First-principles data

Ba₂SiO₂S₂ (P2₁/m, No. 11), arsenic at the sulfur position (5-fold site), substitution level 1/8; DFT-LDA; calculated widest gap in the density of states around EF 2.231 eV; calculated energy gap between occupied and unoccupied states 0.043 eV
Be₃CdZn₃S₇ (R3m, No. 160), neutral vacant beryllium site (site 1 of 3), 42-atom cell, chemical potentials of the pure elements; r²SCAN+D4; formation enthalpy 4.71 eV
ordered MoS₁.₅Te₀.₅ (C2/m, No. 12), 2D slab, layer number N = 1; HSE12s (remark: doubtful); IP 5.38 eV
Ni₇SiAl₈ (Cmmm, No. 65), middle dopant–dopant configuration; PBEsol+DMFT; long-time d-shell moment in the paramagnet (maximum over sites) 0.039 μB; largest instantaneous d-shell magnetic moment 0.942 μB